r²SCAN+rVV10 gives the reaction Et2S → C4H9S* + H* (by C-H scission; Et2S = diethyl sulfide) on clean Mo(110) surface (1.12 nm² supercell) a C-H distance at the transition state (a bond that the reaction breaks) of 1.44 Å, a lower bound on the transition state's imaginary frequency of 1047 cm-1 and a zero-point correction to the transition-state energy (relative to the separated reactants) of -0.18 eV.
r²SCAN+rVV10 gives the reaction SiMe2Cl2 → C2H5Cl2Si* + H* (by C-H scission; SiMe2Cl2 = dichlorodimethylsilane) on clean Ru(0001) surface (1.01 nm² supercell) a C-H distance at the transition state (a bond that the reaction breaks) of 1.40 Å, a lower bound on the transition state's imaginary frequency of 821 cm-1 and a zero-point correction to the transition-state energy (relative to the separated reactants) of -0.15 eV.